Simulation summary

[r2SCAN+rVV10] CaLu2O4 [Pnma]: net spin moment = 0.0 μB per atom
[r2SCAN+rVV10] potassium lanthanum tungstate (KLaW2O8) [C2/m]: net spin moment = 0.0 μB per atom
[HSE] BaSr3Hf4O12 [P4/mmm]: net spin moment = 0.0 μB per atom
[r²SCAN] Ag2CdO4Si [Pc]: net spin moment = 0.0 μB per atom
[r²SCAN] Ba3In2O6 [Pmc21]: net spin moment = 0.0 μB per atom
[r²SCAN] Co2GeIn2O8 [C2/m]: net spin moment = 0.0 μB per atom
[r²SCAN] ordered BaGa0.5Al0.5 [Cmcm]: net spin moment = 0.0 μB per atom
[r²SCAN] Ge8Pd21 [I4_1/a]: net spin moment = 0.0 μB per atom
[r²SCAN] ErNi2Al3 [P6/mmm] (remark: 4f moments left out): net spin moment = 0.0 μB per atom
[DFT-LDA] Nb3S2 [I4/mmm]: net spin moment = 0.0 μB per atom
[r²SCAN] MnNi5P [P4/mmm]: net spin moment = 0.6 μB per atom
[r²SCAN] AlSr2Zn [Amm2]: net spin moment = 0.0 μB per atom